MgSnO2 (P4mm) / HSE06@PBE / computed energy gap 2.3 eV
ordered CdS0.5Se0.5 (R-3m), +1.6% (0001) biaxial strain / DFT-PBE / computed energy gap 0.0 eV